[PBEsol ΔSCF on r²SCAN+rVV10 geometries] α-cristobalite SiO2(101) with 4.9 single silanols per nm², C atom (in a molecule with no bond to the surface; bonded to 2 O and C) of intact adsorbed tBuCOOH, coverage 0.61 per nm² (remark: its lab check passed, but had no case like this): C 1s XPS binding energy referred to the vacuum level of the surface before adsorption and calibrated to a single measured peak = 294.57 eV